Calculated properties

InBi (F-43m), (110) surface, 19.4 Å film | r²SCAN (remark: doubtful: it includes the strain energy of another functional's geometry) | surface energy per unit area: 0.32 J/m2
(110)-oriented YScInN<sub>3</sub> surface (I4mm), 4.7-Å-thick slab | PBE | electron affinity (EA): 2.91 eV
Sn3Si (P-4m2), neutral Li interstitial, 32-atom cell, Sn-rich | PET-OMAD-S (machine-learned potential) | ΔE<sub>f</sub>: -0.46 eV
rhombohedral indium(III) oxide, neutral indium vacancy defect, 30 atoms per supercell | PBE | mean outward displacement of first-shell atoms from the defect site: 0.220 Å | maximum host-atom displacement: 0.257 Å
BaSrF4 (R-3m), (11-20) surface, 4.3 Å film | LDA | ionization potential (IP): 6.94 eV
(111)-oriented CaF2-type nickel disilicide surface, 9.3-Å-thick slab | rev-vdW-DF2 | average DOS within approximately ±0.2 eV of the Fermi level: 0.344 states/eV per atom
TiNb<sub>2</sub>TaSi<sub>4</sub> (Pmm2), neutral titanium on the niobium site (next to 6 Si and 4 Ti), 32 atoms per supercell | PBE | average DOS within approximately ±0.4 eV of the Fermi level: 0.524 states/eV per atom
TiNb<sub>2</sub>MoN<sub>4</sub> (P3m1), neutral niobium on the molybdenum site, 32-site supercell, all Δμ = 0 relative to the elemental phases | PET-OMat-S (machine-learned potential) | ΔE<sub>f</sub>: -1.43 eV
NaAgCo<sub>2</sub>O<sub>4</sub> (C2/m) | PET-MAD-S 1.6 (machine-learned potential) (remark: without LO-TO splitting) | maximum zone-center phonon frequency (no LO-TO splitting): 579 cm⁻¹
ZrTa<sub>2</sub>Mo<sub>3</sub>C<sub>6</sub> (P2/m) | PBEsol | E<sub>form</sub>: -0.34 eV/atom
Ge2SbGaTe5 (P3m1), neutral Te vacancy (next to 3 Ga), 36-atom cell | rev-vdW-DF2 | mean outward displacement of first-shell atoms from the defect site: 0.303 Å | maximum host-atom displacement: 0.305 Å
MgGeP<sub>2</sub> (magnesium germanium phosphide) (I-42d) | PET-MAD-S 1.6 (machine-learned potential) | average volume per atom: 22.2 A^3/atom
MoN (molybdenum mononitride) (P6<sub>3</sub>/mmc), titanium dopant on a molybdenum site (site 1 of 2), substituted fraction x = 1/16 | PET-OMat-S (machine-learned potential) | ΔE<sub>sub</sub>: -2.94 eV
AlInGa2O6 (R3), Hg substituting for Al, 1 in 4 | PBEsol | net spin magnetic moment per cell: 1 μB | maximum site-projected spin moment: 0.187 μB
InAlO<sub>3</sub> (Cm) | SevenNet-0 (machine-learned potential) | average volume per atom: 11.8 A^3/atom
Ga2Al3Sb5 (Cm), (010) surface, 4.4 Å film | HSE06@PBE | electron affinity (EA): 3.57 eV
Sb<sub>2</sub>STe<sub>2</sub> (R3m), isolated sheet, 1 ML | HSE03 | computed band gap: 1.08 eV
In<sub>2</sub>Te<sub>3</sub> (indium(III) telluride) (R-3m), isolated sheet, 1 ML | PET-OMat-S (machine-learned potential) (remark: doubtful: it includes the strain energy of another functional's geometry) | E<sub>form</sub>: -0.24 eV/atom
BiSbSeTe2 (R3m), sheet, 2 layers | HSE06 (remark: doubtful) | electron affinity (EA): 4.33 eV
CaSnTa<sub>2</sub>O<sub>7</sub> (Imma) | SevenNet-0 (machine-learned potential) | shear modulus (VRH average): 79.93 GPa | Hill-averaged Young's modulus: 202.9 GPa | largest normal-mode wavenumber at the simulation cell's Brillouin-zone center: 826.4 cm⁻¹ | VRH Poisson's ratio: 0.269 | polycrystalline longitudinal sound velocity: 6.018 km/s | isotropic aggregate V<sub>S</sub>: 3.382 km/s
LuScGe<sub>2</sub>O<sub>7</sub> (C2) | MACE-MPA-0 (machine-learned potential) | average volume per atom: 13.2 A^3/atom
MgZnSe<sub>2</sub> (R3m) | SevenNet-l3i5+D3(BJ) (machine-learned potential) | frequency of the lowest Γ-point optical mode (negative values denote imaginary frequencies): 42.12 cm⁻¹
Ge<sub>2</sub>Sc<sub>2</sub>Te<sub>5</sub> (P-3m1), neutral germanium on the tellurium site (next to 3 Sc), 36 atoms per supercell | HSE06 | computed energy gap between occupied and unoccupied states: 0.480 eV
(11-20)-oriented ZnGePAs surface (R3m), 5.9-Å-thick slab | PBEsol | average DOS within approximately ±0.2 eV of the Fermi level: 0.293 states/eV per atom